DFT results

low-density amorphous InGaZnO4 (5.24 g/cm³), In atom (bonded to 5 O; 3.43 Å from the defect) at interstitial H (charge +1; as a hydroxyl; nearest metals In at 2.4 Å, In at 2.6 Å, Ga at 2.9 Å, Ga at 3.0 Å and Zn at 3.2 Å) by r2SCAN (remark: not checked against measurements; a learned potential made the glass; without the cell's charged background, about 0.2 eV higher per unit of positive charge; with the core hole its sign may differ) -> initial-state indium 1s core-electron binding energy minus its mean value in the film without defects 0.35 eV, initial-state indium 1s core-electron binding energy minus that of the same atom without the defect 0.07 eV